Computed values

As-doped wurtzite Al₀.₆₇Sc₀.₃₃N (2.08% anion substitution), unstressed single-domain crystal, disorder represented by a single Al₃₂Sc₁₆N₄₇As quasirandom cell / r2SCAN (remark: the same calculation in r2SCAN+rVV10 missed its lab check) / piezoelectric tensor component d33: 17.8 pm/V / piezoelectric tensor component d31: -6.4 pm/V / piezoelectric tensor component d15: -2.4 pm/V / film piezoelectric modulus d33,f under substrate clamping, along c: 10.54 pm/V